Computed values

Compound	Symmetry	Case	Method	Remark	Result
a-Si2N2O (NH2: 1.7 nm⁻², OH: 3.4 nm⁻², NH: 3.4 nm⁻²)	-	SiH4 adsorbed, surface cell area 1.18 nm², p = 10 Pa	transition-state theory on rev-vdW-DF2//r2SCAN+rVV10	not checked against measurements; one patch of a glass that a learned potential made; the slab has a lower form	log10 of the equilibrium fractional coverage by the intact molecule, ignoring reactions (250 °C) -8.4
InGaZnO4	P2/m	antisite Ga on the Zn sublattice neighboring the O vacancy, ordered cation arrangement, at the O site with 3 In and 1 Zn nearest neighbours, mean distance 2.12 Å, net magnetization 1 μB in charge state +2 and 0 μB in charge state +1, metastable structure in charge state +1	DD-r2SCAN	one charge is never the lowest (negative U); the pair isn't bound at some charges; one vibration describes it poorly; such values missed their lab check	Huang Rhys factor (charge +2, from the geometry of charge +1) 49; effective phonon energy (charge +2, along the +2/+1 configuration coordinate) 30 meV; Huang Rhys factor (charge +1, from the geometry of charge +2) 39; effective phonon energy (charge +1, along the +2/+1 configuration coordinate) 23 meV; emission width at 0 K (hole capture at charge +1) 0.42 eV
In adatom on a free-standing 1T-HfS2 monolayer containing a single top-layer S vacancy	-	-	rev-vdW-DF2 on r2SCAN+rVV10 geometries	the same calculation in r2SCAN+rVV10 missed its lab check	binding energy (at its deepest site, against the free atom, positive if bound) 2.30 eV; energy relative to the free atom (at the transition state for passing through) 1.43 eV; energy relative to an adatom on the pristine sheet (at its deepest site) -0.01 eV; energy relative to an adatom on the pristine sheet (at the transition state for passing through) 3.72 eV
the reactant complex of the gas-phase addition MoO2F2 + CH3OH → Mo(OHCH2O)(OH)F2	-	singlet	r2SCAN-D4//ωB97X-D3(BJ)	not checked against measurements	enthalpy at 298 K relative to the separated reactants -61.9 kJ/mol